Task: estimate the ωB97M(2) with measured sublimation enthalpies result for the reaction RhCp(CO)2(g) + 29/2 O3(g) → Rh(s) + 7 CO2(g) + 29/2 O2(g) + 5/2 H2O(g) (remark: the same calculation in ωB97M-V missed its lab check).
Answer: ΔH_r at 298 K -59.26 eV

Q: What does ωB97M-V with measured sublimation enthalpies and rev-vdW-DF2's formation energy of the solid give for the reaction 21/2 [AlH(CH3)2]2(g) + 3 [CuI]3(g) → Cu9Al4(s) + 8 Al(CH3)3(g) + 9 Al(CH3)2I(g) + 21/2 H2(g) (remark: this method missed its lab check)?
A: The ΔH_r at 298 K is -3.36 eV.